First-principles data

- amorphous HfO<sub>2</sub> surface at a coverage of 6.7 OH per nm², surface Hf atom (bonded to 6 O, and to Cl of the adsorbate; 3.1 Å below the adsorbate-free surface's top heavy atom) beside the adsorbed product of the step O-H* + HfCl4 → O-HfCl3* + HCl, adsorbed at a surface density of 0.84 × 10¹⁴ per cm²: r2SCAN on r2SCAN+rVV10 geometries (remark: one small patch, and a learned potential made the glass; the product may have lower forms) ground-state Bader charge of Hf 2.65 e, Bader charge on Hf in the core-hole state, including the charge of the hole 2.79 e